{"compound": "Cs4SrSn3Se9", "space_group": "R3", "method": "r2SCAN+rVV10 and r2SCAN", "second-order elastic constant C15 [GPa]": -1.3}
{"compound": "Li4GeS4", "space_group": "Pnma", "method": "r2SCAN meta-GGA", "highest infrared-active longitudinal optical mode frequency [1/cm]": 487}
{"compound": "La₄Zr₃O₁₂ (lanthanum zirconium oxide)", "space_group": "P1", "method": "r2SCAN meta-GGA", "remark": "signs depend on the cell's orientation", "piezoelectric stress coefficient e31 [C/m²]": -0.91, "piezoelectric stress coefficient e32 [C/m²]": -1.88, "piezoelectric stress coefficient e33 [C/m²]": -1.61, "piezoelectric stress coefficient e34 [C/m²]": 0.68, "piezoelectric stress coefficient e35 [C/m²]": 0.80, "piezoelectric stress coefficient e36 [C/m²]": 0.29}
{"compound": "Ga₂BaSiS₆", "space_group": "P1", "method": "r2SCAN meta-GGA", "mean atomic volume [Å³/atom]": 23.2}
{"compound": "Cr3Si-type PtNb₃", "method": "PBEsol+SOC", "electron–phonon mass-enhancement parameter λ": 1.35, "percentage of the electron-phonon coupling constant λ from the three lowest branches [%]": 33, "critical temperature for superconductivity [K]": 15, "Tc (anisotropic) [K]": 16, "critical temperature Tc estimated with McMillan's equation [K]": 15, "Tc (Allen-Dynes) [K]": 16, "experiment": "superconducting temperature = 11 K (A15)"}
{"compound": "LaBiO₄ (lanthanum bismuth oxide)", "space_group": "C2/c", "method": "r2SCAN meta-GGA", "conduction-band Fröhlich electron–phonon coupling constant": 1.51, "binding energy of the electron polaron [meV]": 84, "m*_pol (electron) [m_e]": 0.58, "⟨ħω_LO⟩ [meV]": 55}
{"compound": "potassium tetraamidozincate", "space_group": "P1̄", "system": "holes", "method": "r2SCAN+SOC", "Seebeck coefficient at 600 K and a carrier concentration of 1e+18 cm⁻³ [uV/K]": 719, "Seebeck coefficient at 600 K and a carrier concentration of 1e+19 cm⁻³ [uV/K]": 520, "Seebeck coefficient at 600 K and a carrier concentration of 1e+20 cm⁻³ [uV/K]": 323, "Seebeck coefficient at 600 K and a carrier concentration of 1e+21 cm⁻³ [uV/K]": 136}
{"compound": "Ag₃GeF₇", "space_group": "Cm", "method": "r2SCAN+SOC", "remark": "The undoped crystal's own electrons and holes change the coefficient by 10 μV/K or more up to 10¹⁹ per cm³ at 900 K, and the second set's often at heavier doping and lower temperature too. Those values hang on the gap, and on giving electrons and holes the same relaxation time. r2SCAN usually makes a gap too narrow. HSE06 gives these bands a gap of 2.51 eV; The holes are so heavy that they may hop rather than move in bands, which the calculation assumes", "thermoelectric power of the undoped crystal at 900 K with density-of-states scattering [uV/K]": -656}